Calculated properties

At the r²SCAN level, AlAg2MgBa in I-4m2 shows a formation energy of -0.22 eV atom⁻¹.
According to SCAN, Sc2WMo in P4mm (remark: doubtful: it includes the strain energy of another functional's geometry) has a formation energy of 0.05 eV atom⁻¹.
At the GGA-PBEsol level, PtNiBa2S6 in P3m1 shows a formation energy of -1.02 eV atom⁻¹.
According to DFT-LDA, Cu7Au in Fm-3m has a formation energy of 0.01 eV atom⁻¹.